Formula	Space group	System	Theory	Remark	Result	observed
Ge₅SnS₅Se	P3m1	at a pressure of 4.5 GPa	LDA	-	volume per atom 18.7 Å³/atom	-
CdPt₂Cr	P4/mmm	+1.2% [110] uniaxial strain	PBEsol+DMFT	-	maximum dynamically screened moment of a d shell in the paramagnetic state 3.504 μB; largest instantaneous d-electron local moment 3.744 μB	-
InB₂P₂Sb	P3m1	-	r2SCAN	-	formation energy per atom 0.17 eV atom⁻¹	-
Ni₃Sb	P6₃/mmc	-	r2SCAN	-	formation energy per atom -0.08 eV atom⁻¹	Ni3Sb (δ, Pmmn): formation enthalpy -75.3 kJ/mol
GeH₄ (germane)	I4̄3m	-	HSE06+D3	doubtful: two programs disagree under rev-vdW-DF2	lattice parameter along the a axis 5.396 angstrom	-
Xe (xenon)	P6₃/mmc	at a pressure of 6 GPa	rev-vdW-DF2	-	harmonic average of the effective mass of holes over crystal directions 0.796 m_e	-
PdCo₃V₂	C2	-	PBEsol	-	formation energy per atom -0.09 eV atom⁻¹	-
In₅AsSb₄	R3m	-	PET-OMat-S (machine-learned potential)	-	formation energy per atom -0.12 eV atom⁻¹	-
BaSnO₃ (barium stannate)	R3̄m	-	HSE06	-	stiffness matrix element C33 238.6 GPa; stiffness matrix element C44 18.40 GPa; Poisson's ratio (Hill) 0.338; polycrystalline longitudinal sound velocity 4.853 km s⁻¹; S-wave velocity of the polycrystalline material 2.402 km s⁻¹; Debye temperature (elastic) 322.7 K	BaSnO3 (Pm-3m): transverse speed of sound 3814 m/s (ceramic, 95% dense, ultrasonic pulse-echo), Debye temperature 522 K (ceramic, from elastic constants, 95% dense, ultrasonic pulse-echo); BaSnO3 (cubic perovskite, Pm-3m): longitudinal speed of sound 6150 m/s; BaSnO3 (cubic, Pm-3m): Poisson's ratio 0.22 (ceramic)
Zn₁₂TiHfY₂	P6̄m2	-	r2SCAN	-	volume per atom 16.6 Å³/atom	-
CdI₂ (cadmium iodide)	-	2D form	LDA	-	electron band mass 0.42 m_e	-
AgV₅C₂	Immm	-	HSE06	-	volume per atom 11.6 Å³/atom	-
HgCuAgGeSe₄	Ama2	-	mBEEF	doubtful: it includes the strain energy of another functional's geometry	formation energy per atom -0.15 eV atom⁻¹	-
HgZnSSe	P3m1	-	MACE-MPA-0 (machine-learned potential)	-	volume per atom 25.3 Å³/atom	-
Au₂SrB₂	Fddd	-	PET-OMat-S (machine-learned potential)	doubtful: it relaxed to a cell whose proportions differ from the given one's by over 8%	volume per atom 17.3 Å³/atom	-
Sr2AgTl	P21/m	-	LDA	doubtful: it includes the strain energy of another functional's geometry	formation energy per atom -0.32 eV atom⁻¹	-